{"compound": "La2O3(0001) (hexagonal, hydroxylated, 10.0 OH/nm²)", "system": "F atom (bonded to La of the surface; accepting 3 H bonds from O) of reacted XeF2 (split into Xe (with no bond to the surface) and 2 × F (on La)), θ = 0.83 nm⁻²", "method": "r²SCAN+rVV10", "remark": "one of several forms of this termination; the surface is metastable, as it has a lower form; other products may be lower", "d(F–La_surf) [Å]": 2.36, "minimum H···A hydrogen-bond distance with this atom as acceptor A and O as donor [Å]": 1.83, "Δz above the uppermost heavy atom of the adsorbate-free surface [Å]": 0.7}